Calculated properties

underdense amorphous InGaZnO₄ of density 4.75 g/cm³, Zn atom (bonded to 3 O and 1 H; to 4 O without the defect; 1.77 Å from the defect) at an O vacancy holding one H (charge -1; as H on metal; the missing O was bonded to 1 Ga and 3 Zn; nearest metals Ga at 1.7 Å, Zn at 1.8 Å, Zn at 2.1 Å, Ga at 3.7 Å and In at 3.7 Å) by LAK on r2SCAN geometries (remark: such values missed their lab check; a learned potential made the glass; it may ionize in a larger cell; metals trap two of the electrons, and in HSE06 such forms are almost never as stable as charge +1) => zinc-67 quadrupolar coupling C_Q -20.0 MHz